Computed values

Q: What does r2SCAN give for the La-Ir-In-Ga compound LaIrIn4Ga [P4/mmm, No. 123]?
A: The mean atomic volume is 23.4 Å³ per atom.

Task: estimate the r2SCAN result for the La-Zn-Al compound La3Zn4Al4 [Immm, No. 71].
Answer: mean Bader atomic volume of lanthanum 24.1 Å3, mean Bader atomic volume of zinc 24.9 Å3 and mean Bader atomic volume of aluminum 18.4 Å3